Computed values

Crystal; Symmetry; System; Functional; Intrinsic resistivity at 300 K [μΩ cm]
Hf4InB2P; P-6m2, no. 187; constrained to the Nb4InB2P lattice; DFT (PBEsol); 27.8
BaGa4Si3; P4/mmm, no. 123; -; DFT (PBEsol); 13.5
Sc2O; P-3m1; -; r2SCAN meta-GGA; 55.2
ScHf3Ti2; P-62m, no. 189; -; r2SCAN meta-GGA; 46.9
YPt6B2; P6/mmm, no. 191; constrained to the CaPt6B2 lattice; DFT (PBEsol); 8.4
ZnYScAl; F-43m; -; r2SCAN meta-GGA; 28.5
RuPdCuGa; Pmmm, no. 47; -; r2SCAN meta-GGA; 16.3
SrSc3Zn2; P4/mmm, no. 123; -; r2SCAN meta-GGA; 48.5